r²SCAN predicts that the (10-11) facet of Cu₃Al₂ [R-3m, No. 166] (film thickness 4.7 Å) has a mean density of states in a window of roughly ±0.2 eV centred on EF of 0.423 states/eV per atom.
HSE predicts that Y6P2As3Sb [C2/m] has a mean density of states in a window of roughly ±0.4 eV centred on EF of 0.076 states/eV per atom.
r²SCAN gives RuWO5 [Amm2] a volume of 12.8 Å^3/atom.
r²SCAN predicts that the (100) surface of In3Al2P5 [C2/m] (16.2 Å film) has a workfunction of 4.85 eV.
LAK predicts that Hg₂SeTe [Pmn2₁, No. 31] (remark: doubtful: it includes the strain energy of another functional's geometry) has an E_form of -0.02 eV/atom.
GGA-PBEsol predicts that CdZn4SSe4 [I-4m2] has a second-order elastic constant C13 of 53.93 GPa, a second-order elastic constant C33 of 87.57 GPa, a second-order elastic constant C44 of 34.60 GPa, a Poisson's ratio (Hill) of 0.323, a polycrystalline longitudinal sound velocity of 4.333 km s⁻¹ and a speed of sound (shear waves, polycrystal) of 2.215 km s⁻¹.
r²SCAN predicts that the point defect O_Se (site 1 of 2) in Pb₇S₂Se₃Te₂ [P-1, No. 2] (sublattice concentration 1/6) has a lattice parameter a of 4.385 Å, a lattice parameter b of 7.664 Å, a unit-cell edge length c of 13.23 Å and a change in average atomic volume of 0.503 %.
r²SCAN gives the neutral point defect Ga_Sn in Ag₂GaSnSe₄ [I-4, No. 82] (40 atoms per supercell) a mean density of states in a window of roughly ±0.4 eV centred on EF of 0.254 states/eV per atom.
HSE predicts that Pb substituting for Li in Li2TlAsS4 [I-42m] (1 in 8) has a calculated largest spacing between adjacent energy levels near the Fermi level of 1.979 eV and a calculated ε(lowest unoccupied) − ε(highest occupied) of 0.000 eV.
vdW-DF-cx predicts that the point defect Ga_Al in AgAlSSe [I2₁2₁2₁, No. 24] (sublattice concentration 1/8) (remark: doubtful: it includes the strain energy of another functional's geometry) has a substitution energy of 0.91 eV.
optB88-vdW predicts that the point defect Br_Se in a sheet of Pd₂Te₂SeS (sublattice concentration 1/4) (remark: doubtful: it includes the strain energy of another functional's geometry) has a substitution energy of -0.27 eV.
GGA-PBEsol predicts that CoNi₂Zn [R-3m, No. 166] has a lowest zone-center optical phonon frequency (negative if imaginary) of 101.5 cm⁻¹.
MACE-MPA-0 (machine-learned potential) gives the point defect S_Te in CrPd₅Te [P4/mmm, No. 123] (sublattice concentration 1/4) (remark: not the ground state) a substitution energy of 0.83 eV.
LDA predicts that the (10-10) facet of Ti₆PtGe₂ [P-62m, No. 189] (film thickness 18.6 Å) has a calculated band gap Eg of 0.00 eV.
HSE gives the point defect Ga_Si (site 8 of 10) in SnSi₅ [P1, No. 1] (sublattice concentration 1/30) a calculated ε(lowest unoccupied) − ε(highest occupied) of 0.000 eV.
HSE gives MoWCrPdN [Pmmm, No. 47] a calculated band gap Eg of 0.00 eV.